{"compound": "CaTeO3", "space_group": "Pnma", "method": "r2SCAN+rVV10", "crystallographic density D_x [g cm⁻³]": 4.83, "ΔE vs. competing phases [meV/atom]": 22, "E_coh [eV atom⁻¹]": 4.81}
{"compound": "(0001) CuGeAsSe surface", "space_group": "R3m", "method": "RPBE", "remark": "on the As side of (0001), next to As and Ge, at a higher saddle than the lowest, with the bond at 1.39 Å", "RPBE transition-state energy for O2 dissociation [eV]": 1.505}
{"compound": "Mo2MnB2 (molybdenum manganese boride)", "space_group": "P4/mbm", "system": "(201) surface", "method": "r2SCAN", "r²SCAN ΔE_ads(H) [eV]": -0.87, "r²SCAN ΔE_ads(N) [eV]": -1.38, "E_ads(H) − E_ads(N) (r2SCAN) [eV]": 0.517}
{"compound": "Al2GeTe", "space_group": "R-3m", "method": "HSE06", "calculated min. direct gap [eV]": 0.63}
{"compound": "SrCdSb (strontium cadmium antimonide)", "space_group": "C2/m", "method": "r2SCAN+rVV10", "crystallographic density D_x [g cm⁻³]": 5.54, "ΔE vs. competing phases [meV/atom]": 52, "E_coh [eV atom⁻¹]": 2.83}
{"compound": "Zr3O3N2", "space_group": "Cmcm", "system": "Zn_i", "method": "r2SCAN, against HSE06's band edges", "defect donor level below the conduction band edge [eV]": 1.45, "min(E_T − E_V, E_C − E_T) for the deepest defect level [eV]": 1.45}
{"compound": "(311) NaCl-type InTe surface", "method": "r2SCAN+rVV10", "work function Φ [eV]": 4.48}
{"compound": "NaGdGeO4", "space_group": "Pnma", "method": "PBE0", "atomic volume [Å³/atom]": 14.3}